## cobalt gallium aluminum sulfide CoGaAlS4 [P4122, tetragonal]
r2SCAN meta-GGA results
electrons per atom (filled shells, Co 3d): 7.4
band centre from the valence band top (filled shells, Co 3d): -2.31 eV
electrons per atom (filled shells, Ga 4s): 1.0
band centre from the valence band top (filled shells, Ga 4s): -8.08 eV
electrons per atom (filled shells, Ga 4p): 1.6
electrons per atom (filled shells, Al 3p): 1.7

## lithium thallium silver bromide LiTlAgBr3 [P21/m, monoclinic]
r2SCAN+rVV10 results
energy above hull: 42 meV/atom
cohesive energy: 2.94 eV/atom
density: 5.70 g/cm³
formation energy with spin-orbit coupling: -0.975 eV/atom

## intermetallic Ag13Au2 [P-1, triclinic]
r2SCAN meta-GGA results
states at Fermi level with spin-orbit coupling: 0.25 per eV per atom

## silver ditungstate [C2/m, monoclinic]
r2SCAN meta-GGA results
electron density of states mass: 6.9 m_e
effective density of conduction states at 300 K: 4.5e+20 per cm³
distance to the next conduction band: 0.33 eV
hole mass: 1.3 m_e
hole density of states mass: 1.6 m_e
effective density of valence states at 300 K: 5.2e+19 per cm³